Calculated properties

K2BiNbO6 (Fm-3m) / r2SCAN meta-GGA / average electron effective mass: 0.24 m0
2H-WS2 (P63/mmc) / optB88-vdW / average electron effective mass: 0.58 m0
Rh2O3(II)-type In2O3, +6.75% shear strain between [010] and [100] / BLYP / average electron effective mass: 0.12 m0 [measured: unstrained In2O3 (Ia-3): electron mass 0.3 m_e (density-of-states)]
GaAlN2 (P3m1) / DFT (PBEsol) / average electron effective mass: 0.24 m0
Sr2CaMoO6 (Fm-3m) / DFT (PBEsol) / average electron effective mass: 0.82 m0
MoWS3Se (No. 156), +1% biaxial strain in the (0001) plane / PBE+D3(BJ) (remark: doubtful) / average electron effective mass: 0.64 m0
SiP, sheet, -2% biaxial strain in its plane / r2SCAN meta-GGA (remark: doubtful) / average electron effective mass: 0.84 m0
Sc2ZnO4 (R3m) / DFT (PBE) / average electron effective mass: 0.83 m0
Ga5ScN6 (No. 8) / DFT (PBEsol) / average electron effective mass: 0.21 m0
BiSrO2I (No. 63), -1.5% uniaxial strain along [100] / r2SCAN meta-GGA / average electron effective mass: 0.54 m0
CdMgS2 (No. 166) / DFT (PBE) / average electron effective mass: 0.29 m0
Al3Ga2Sb5 (No. 8), -3% biaxial strain in the (001) plane / GLLB-SC / average electron effective mass: 0.16 m0